[r2SCAN+rVV10] amorphous InGaZnO₄ with 6.9×10¹⁴ OH/cm², reaction HfCl4 → HfCl3* + Cl*, simulation cell cross-section 1.16 nm² (remark: an unconfirmed saddle; one patch of a glass that a learned potential made; other bonds change too; the slab has a lower form): Bader charge of the reacting O atom at the transition state = -1.32 e, Bader charge of the reacting Ga atom at the transition state = 1.91 e, Bader charge of the reacting Hf atom at the transition state = 2.56 e, Bader charge of the reacting Cl atom at the transition state = -0.66 e